r²SCAN+rVV10 predicts that Ca2 O8 Ti3 [C2/m, no. 12] has a bulk modulus B_0 of 144 GPa.
Boltzmann equation in r²SCAN predicts that aluminum monosulfide [Imm2, no. 44] (temperature: 300) has a r2SCAN direction-averaged lattice thermal conductivity κ_L at 300 K of 17.5 W/m-K, a smallest principal value of the lattice thermal conductivity tensor at 300 K from the Boltzmann transport equation with r²SCAN of 13.00 W/m-K, a κ_ph anisotropy ratio (max/min, 300 K, r2SCAN-BTE) of 1.84, an average relative linewidth ⟨Γ/ω⟩ at 300 K from the r2SCAN phonon Boltzmann equation of 0.96 % and a fractional contribution of intermode tunnelling to κ_ph at T = 300 K from the phonon Boltzmann equation in r2SCAN of 0.42 %.